First-principles data

Q: What does r2SCAN+rVV10 give for the reaction Mo(CO)6 → Mo(CO)5* + CO on (101)-oriented α-cristobalite SiO2 capped with 4.9 NH2 per nm² of surface (A = 1.63 nm² per cell) (remark: this method missed its lab check on barriers; the slab has a lower form; the surface is metastable, as it has a lower form)?
A: The activation barrier (from the adsorbed state) is 1.11 eV and the transition-state energy (relative to the separated reactants) is 0.59 eV.

Q: What does transition-state theory on rev-vdW-DF2//r2SCAN+rVV10 give for the reaction O-H* + HfCl4 → O-HfCl3* + HCl at a full inhibitor layer of acetylacetone (enol) (bound by Hacac + OH* → C5H7O2* + H2O; 3.3 per nm²) on amorphous HfO2 with 6.7 OH/nm² (1.19 nm² periodic slab, gas held at 10 Pa) (remark: not checked against measurements; from a constrained structure, not a true saddle; one patch of a glass that a learned potential made; the inhibitors move aside, over an unknown barrier; the top may be a constrained point on the way into the layer; with estimated vibrations)?
A: The log10 of the net rate per site in s⁻¹, ignoring competing reactions (150 °C) is -7.2, the log10 of the net rate per site in s⁻¹, ignoring competing reactions (250 °C) is -6.1 and the log10 of the net rate per site in s⁻¹, ignoring competing reactions (350 °C) is -5.3.

Task: estimate the r2SCAN+rVV10 result for MoCl5 adsorbed on a full inhibitor layer of CF3C2H4SH (bound by CF3C2H4SH → C3H4SF3* + ½ H2; 5.6 per nm²) on bare TiN(100) (1.78 nm² cell) (remark: not checked against measurements).
Answer: molecular adsorption energy (negative if bound) -0.35 eV

Q: What does transition-state theory on optB88-vdW//r2SCAN+rVV10 give for Mo(CO)6 adsorbed on a full inhibitor layer of aniline (bound by aniline → C6H6N* + ½ H2; 2.7 per nm²) on bare W(110) (1.48 nm² cell) (remark: not checked against measurements; with estimated vibrations)?
A: The Arrhenius activation energy of molecular desorption (250 °C) is 0.60 eV, the log10 of the rate constant of molecular desorption in s⁻¹ (150 °C) is 9.3, the log10 of the rate constant of molecular desorption in s⁻¹ (250 °C) is 10.7 and the log10 of the rate constant of molecular desorption in s⁻¹ (350 °C) is 11.6.

Q: What does transition-state theory on optB88-vdW//r2SCAN+rVV10 give for the reaction CoCp2 → C10H9Co* + H* (by C-H scission; CoCp2 = bis(cyclopentadienyl)cobalt) at a full inhibitor layer of acetylacetone (enol) (bound by Hacac → C5H7O2* + ½ H2; 2.5 per nm²) on Ru (0001), bare (1.57 nm² periodic slab, gas held at 10 Pa) (remark: not checked against measurements; an unconfirmed saddle; the inhibitors move aside, over an unknown barrier; with estimated vibrations)?
A: The Arrhenius activation energy of the reaction from the adsorbed state (250 °C) is 0.90 eV, the log10 of the rate constant of the reaction from the adsorbed state in s⁻¹ (250 °C) is 3.1, the log10 of the reverse rate constant in s⁻¹ (250 °C) is 9.3 and the log10 of the reaction probability per collision (250 °C) is -3.8.

Q: What does r2SCAN+rVV10 give for the reaction Hf(NMe2)4 → Hf(NMe2)3* + NMe2* (Hf(NMe2)4 = tetrakis(dimethylamido)hafnium) at a full inhibitor layer of butanoic acid (bound by nPrCOOH → C4H7O2* + ½ H2; 6.1 per nm²), less one molecule per cell, on Cu (111), bare (A = 1.48 nm² per cell) (remark: a surface atom is drawn up, over an unknown barrier; an unconfirmed saddle; the inhibitors move aside, over an unknown barrier)?
A: The Bader charge of the reacting Cu atom at the transition state is 0.77 e, the Bader charge of the reacting Hf atom at the transition state is 2.34 e and the Bader charge of the reacting N atom at the transition state is -1.12 e.

Q: What does transition-state theory on rev-vdW-DF2//r2SCAN+rVV10 give for tetrakis(dimethylamido)hafnium adsorbed on a full inhibitor layer of benzoic acid (bound by PhCOOH + NH2* → C7H5O2* + NH3; 4.3 per nm²), less one molecule per cell, on amorphous Si3N4 film surface with NH2 and NH site densities of 4.3 and 4.3 nm⁻², respectively (A = 1.16 nm² per cell) (remark: not checked against measurements; one patch of a glass that a learned potential made; the slab has a lower form; with estimated vibrations)?
A: The log10 of the rate constant of molecular desorption in s⁻¹ (150 °C) is 12.6.

Q: What does transition-state theory on rev-vdW-DF2//r2SCAN+rVV10 give for the reaction [C6H6N]H* + Ru(EtCp)2 → [C6H6N]Ru(EtCp)* + EtCpH (Ru(EtCp)2 = bis(ethylcyclopentadienyl)ruthenium) at a full inhibitor layer of aniline (bound by aniline → aniline*; 0.9 per nm²) on Al2O3 (amorphous, 7.2 surface F per nm²) (1.11 nm² periodic slab, gas held at 10 Pa) (remark: not checked against measurements; an unconfirmed saddle; one patch of a glass that a learned potential made; the slab has a lower form; with estimated vibrations)?
A: The Arrhenius activation energy of the reaction from the adsorbed state (250 °C) is 1.95 eV, the log10 of the rate constant of the reaction from the adsorbed state in s⁻¹ (250 °C) is -5.3, the log10 of the reverse rate constant in s⁻¹ (250 °C) is 7.8 and the log10 of the reaction probability per collision (250 °C) is -17.2.